## antiparallel bilayer of CdI2-type ZnBr2 on HfSe2 in AbC CbA stacking, sites lettered from the bottom, anions in capitals, strained to a common lattice
rev-vdW-DF2 results
remark: not checked against measurements
potential step (top vacuum minus bottom vacuum): 102.8 mV

## reaction Ir(MeCp)(chd)* → Ir(MeCp)* + chd* on Ir(111) precovered with 5.6 CO per nm², 1.61 nm² cell, chd: 1,3-cyclohexadiene
RPBE//rev-vdW-DF2 results
remark: the clean surface's value is doubtful; DFT didn't follow the whole path; it binds differently on the clean surface
ETS(covered) − ETS(clean), both relative to the gas phase: 0.48 eV

## CH3OH(a) → CH2OH(a) + H(a) on the Ru(0001) surface with a preadsorbed oxygen density of 11.8 atoms/nm², 1.02 nm² cell
RPBE//rev-vdW-DF2 results
remark: the barrier may be too high, as the path starts above the reactants' lowest state
activation energy from the adsorbed reactant: 1.35 eV
ETS − E(separately adsorbed products): 0.57 eV
apparent activation barrier, referenced to the gas-phase reactant: 1.37 eV
ETS(covered) − ETS(clean), both relative to the gas phase: 0.61 eV

## the aqueous cleavage of the Si-Br bond of Si(SiH3)3-Br (a cluster model of silicon after a halogen's etch) by HF2⁻, no further explicit waters, etchant at 1 mol/L, associative path
ωB97M-V/SMD//B3LYP-D4 results
remark: this method missed its lab check; with so few waters the separated reactants lie too high, so the etchant seems too reactive
free energy ΔG of the reaction intermediate referenced to infinitely separated reactants (adduct, 25 °C): -33.0 kJ mol⁻¹
ΔG of the product complex vs. separated reactants (25 °C): -44.4 kJ mol⁻¹

## amorphous InGaZnO4 of low density (5.24 g/cm³), O atom (bonded to 1 In, 1 Ga and 1 Zn; 3.82 Å from the defect) at an O vacancy (charge +2; the missing O was bonded to 1 In and 2 Ga; nearest metals Ga at 2.0 Å, In at 2.6 Å, Zn at 2.8 Å, Ga at 2.8 Å and Ga at 3.2 Å)
HSE06 on r2SCAN geometries results
remark: such values missed their lab check; a learned potential made the glass; includes a lasting rearrangement of the glass
C_Q(¹⁷O): 5.43 MHz

## the aqueous reaction HF + Cd(OH)(SeH)(H2O)2 → CdF(OH)(H2O)2 + SeH2, undissociated molecules at 1 mol/L in pure water, no explicit solvent
DLPNO-CCSD(T)/CBS//B3LYP-D4 plus ωB97M-V/SMD solvation results
remark: checked against only a few measurements; the continuum hydrates HF too weakly
reaction Gibbs energy ΔrG at 25 °C: 45.9 kJ mol⁻¹

## W [Im-3m], randomly placed Cr atoms on W sites, 6.0 per 100 lattice sites
r2SCAN on PBEsol geometries results
g(EF), electronic density of states per atom at the Fermi level: 0.42 states/(eV atom)

## Si2H6 on an otherwise clean Al(111) surface, coverage 0.91 per nm², intact
r2SCAN+rVV10 results
adsorbate-induced work function change: -0.11 eV

## Ni(CH2CHCH2)2 on Ni/Si-terminated NiSi(111) with 2.6 preadsorbed N(CH3)2 per nm², 1.16 nm² cell
rev-vdW-DF2 results
remark: this method missed its lab check on clean surfaces; the layer rearranges into a higher form than its reference, and a lower one may exist; it binds differently on the clean surface
change in adsorption energy relative to the clean surface (positive = weaker binding): 1.59 eV

## the gas-phase ligand exchange InF3 + BCl3 → InClF2 + BCl2F
PBE0-D3(BJ)//ωB97X-D3(BJ) results
remark: not checked against measurements
H(products) − H(reactants) at 298 K: -120.5 kJ mol⁻¹

## amorphous InGaO_x (In/Ga = 1/2), In atom (bonded to 5 O at 2.09 to 2.20 Å), defect-free, quenched sample 7
r²SCAN results
remark: such values missed their lab check, which had only other elements; a learned potential made the glass
¹¹⁵In NQCC (C_Q): -56 MHz
quadrupolar asymmetry parameter ηQ: 0.75

## amorphous InZnO_x (In/Zn = 1/5), O atom (bonded to 5 Zn; to 4 Zn without the defect; 3.60 Å from the defect) at interstitial H (charge -1; as a hydroxyl; nearest metals Zn at 2.5 Å, Zn at 2.5 Å, Zn at 2.5 Å, Zn at 2.6 Å and Zn at 3.1 Å)
HSE06 on r2SCAN geometries results
remark: such values missed their lab check; a learned potential made the glass; it may ionize in a larger cell; metals trap two of the electrons, and in HSE06 such forms are almost never as stable as charge +1
C_Q(¹⁷O): 2.56 MHz

## P4̅m2 InAlP2 with Te at 1.4×10²¹ cm⁻³ on 6.25% of P sites, ordered alloy, periodic array of neutral dopants, at the undoped r2SCAN lattice, no spin-orbit coupling
HSE06 on r2SCAN geometries results
remark: not checked against measurements
doping-induced energy shift of the bottom level of the split CB edge manifold: -0.460 eV
unfolding weight of the lowest-energy CBM sublevel: 39 %
ΔEC on doping, 2nd-lowest sublevel of the split edge: 0.042 eV
Bloch spectral weight of the next-to-lowest level of the split CB edge: 49 %
doping-induced shift of the third-lowest CBM sublevel: 0.237 eV
weight of the third-lowest level split from the CBM: 10 %

## gaseous Mo(CO)3(PF3), name: tricarbonyl(trifluorophosphine)molybdenum
G0W0@ωB97X-D3(BJ)//ωB97X-D3(BJ) results
remark: not checked against measurements
BE of occupied level 1 (levels counted from the highest, degeneracies grouped): 8.3 eV
BE of occupied level 2 (levels counted from the highest, degeneracies grouped): 8.5 eV
BE of occupied level 3 (levels counted from the highest, degeneracies grouped): 12.4 eV
BE of occupied level 4 (levels counted from the highest, degeneracies grouped): 14.5 eV
BE of occupied level 5 (levels counted from the highest, degeneracies grouped): 15.1 eV
BE of occupied level 6 (levels counted from the highest, degeneracies grouped): 15.5 eV

## reaction MoHCp(CO)3* → MoH(cyclo[CCHCHCHCH])(CO)3* + H* on Mo(110) precovered with 9.1 CO per nm², 1.75 nm² cell
rev-vdW-DF2 results
remark: this method missed its lab check on clean surfaces' barriers; the barrier may be too high, as the path starts above the reactants' lowest state; a lower path, on which other bonds change too, may exist
activation energy from the adsorbed reactant: 2.85 eV

## gaseous InMe2(NEtMe), name: (ethylmethylamido)dimethylindium
binary-encounter-Bethe (BEB) theory on G0W0 levels//ωB97X-D3(BJ) results
remark: not checked against measurements
position of the maximum in the electron ionisation cross-section: 72 eV

## an O vacancy with added F near the interface of amorphous HfO2 on amorphous SiO2, 5.5 Å into the amorphous HfO2 from interface 1
r²SCAN results
remark: one site in one model; a lower structure may be missing; not checked against measurements
E_bind (> 0 if bound) relative to interstitial F 4.7 Å into amorphous HfO2, EF at VBM (a-HfO2): 2.22 eV
binding energy relative to interstitial F 4.7 Å into amorphous HfO2, bound positive, midgap Fermi level of amorphous HfO2: 2.22 eV

## NiAl [Pm-3m], Co on Ni's site at the antiphase boundary on (110), with a shift of 1/2[1-11], after sliding sideways from the ideal structure
PBEsol on r2SCAN geometries results
remark: not checked against measurements; this method finds another magnetic state
E_seg at the site nearest the fault plane, negative for binding: 0.109 eV
segregation energy on the site near the fault that is lowest in r2SCAN but not in this method, negative if bound: 0.010 eV

## Mn substituting for Cu at the Σ5 (310)[001] symmetric tilt grain boundary in θ-CuAl2, 1.1 solute atoms per nm²
r²SCAN results
remark: may include another fault beside the boundary; the solute's site lies off the boundary plane
d_min(Mn-Cu): 2.35 Å
d_min(Mn-Al): 2.42 Å
Bader charge of the Mn solute: -1.78 e
expansion normal to the boundary relative to the clean boundary: 0.03 Å

## Ga DB (N_3 back-bonds) with added F, Si3N4 on polar GaN, near-interface, 0.6 Å into the GaN from interface 1, the Ga face, (0001), of GaN against Si3N4
r²SCAN results
remark: one site in one model; the site was built around H, so may be tight; a lower structure may be missing; not checked against measurements
F passivation (binding) energy vs. interstitial F at 4.9 Å depth in GaN, EF − E_VBM = 0 in GaN, positive if bound: 3.41 eV
binding energy (positive if bound) relative to interstitial F 4.9 Å into the GaN, Fermi level at mid-gap of GaN: 4.32 eV
E_bind(F) w.r.t. F_i 4.9 Å into GaN, positive if bound, EF at CBM(GaN): 3.84 eV

## a 4-atom Nb cluster on bare CoSi2(111), ending in a Si-Co-Si trilayer
r2SCAN+rVV10 results
remark: this method missed its lab check; reactions weren't searched for, so a lower one may exist
energy of the configuration with broken surface bonds relative to the lowest-energy intact one: -0.80 eV

## WSi2 (tungsten disilicide) [I4/mmm], F_i center, most stable site, F next to 1 Si and 1 W
r²SCAN results
Bader charge on F: -0.97 e
volume of the F atom's Bader basin: 8.2 Å3

## amorphous InZnO_x (In/Zn = 2/1), Zn atom (bonded to 4 O; 3.92 Å from the defect) at interstitial H (charge +1; as a hydroxyl; nearest metals Zn at 2.4 Å, Zn at 2.5 Å, Zn at 2.5 Å, In at 2.8 Å and Zn at 2.9 Å)
LAK on r2SCAN geometries results
remark: such values missed their lab check; a learned potential made the glass
⁶⁷Zn NQCC (C_Q): 13.8 MHz

## wurtzite GaN [P63mc], B on Ga's site next to interstitial Be, charge +2, Cs symmetry, local vibrational mode: the 11th highest of 13, in a phonon gap
r²SCAN results
tilt of the defect B atom's oscillation direction away from the c-axis: 85 °